Computed values

Fe15Co (Pm-3m), +2% uniaxial strain along [001], other dimensions held
functional: PBEsol
remark: doubtful
elastic strain energy: 3.848 meV per atom

Ti4MoN5 (R-3m), +2% biaxial strain in the (0001) plane, other dimensions held
functional: PBE
mean nearest-neighbor separation: 2.152 Å
min. Ti–1NN distance: 2.137 Å
longest Ti–X distance (X = first-shell neighbor): 2.156 Å

Co3NiCu4 (No. 5), ε_biax = -0.5% in the (100) plane
functional: MACE-MPA-0 (machine-learned potential)
mean atomic volume: 11.4 Å3/atom

Ge2SnTiO6 (R3m)
functional: PBE
remark: without LO-TO splitting
ω_max(Γ): 746 cm^-1

Cu2PF (No. 115)
functional: PW91
density of states N(E) averaged over approximately EF ± 0.2 eV: 0.251 states/eV per atom
average Fermi velocity: 6.617 10⁵ m/s

willemite-II silicon nitride, under uniaxial strain of +0.8% in the [001] direction
functional: HSE06@PBE
calculated direct band gap: 5.660 eV
expt.: unstrained Si3N4 (c (cubic), Fd-3m): band gap = 4.8 eV

AgCuAl3 (No. 156)
functional: PET-OMat-S (machine-learned potential)
formation energy: -0.06 eV atom⁻¹

ordered Ge0.5Si0.5O2 (No. 18), ε_biax = +2.4% in the (100) plane
functional: HSE06@PBE
calculated Eg: 4.50 eV

ordered Sc0.5In0.5N (No. 187), under uniaxial strain of +1.2% in the [0001] direction
functional: PBEsol
remark: without LO-TO splitting
ω_max(Γ): 546 cm^-1

W2MoS4Se2, two-dimensional (2D) nanosheet, strained +4% along both in-plane axes
functional: PET-MAD-S 1.6+D3(BJ) (machine-learned potential)
elastic strain energy: 48.44 meV per atom
mean normal membrane stress (tension positive): 5.903 N/m

Ge5Si (No. 156), external pressure of 1 GPa
functional: PET-OMat-S (machine-learned potential)
remark: without LO-TO splitting
ω_max(Γ): 385 cm^-1

molybdenum trisulfide, two-dimensional (2D) nanosheet, uniaxially strained by +1.5% along a shortest lattice vector
functional: PBE
remark: doubtful: the cells may differ in a second way, such as a distortion that only some of them made, so their differences needn't come from the stated change
electron band mass: 1.82 m_0

NdV3P3 (No. 26)
functional: PBE
formation energy: -0.57 eV atom⁻¹

NbW3C2N2 (No. 25), ε_biax = -1% in the (001) plane
functional: PET-OMat-S (machine-learned potential)
mean atomic volume: 10.5 Å3/atom

Tl4AgAlH8 (No. 65)
functional: PET-MAD-S 1.6 (machine-learned potential)
lowest zone-centre optic mode frequency (negative when imaginary): -381.9 cm^-1

Cd6S4SeTe (No. 156)
functional: Stillinger-Weber (force field)
elastic stiffness constant C44: 31.72 GPa
Poisson's ratio (Voigt–Reuss–Hill average): 0.251
longitudinal wave speed cL in a polycrystal: 4.414 km s⁻¹
polycrystalline shear wave velocity: 2.546 km s⁻¹
θD from elastic constants: 281.7 K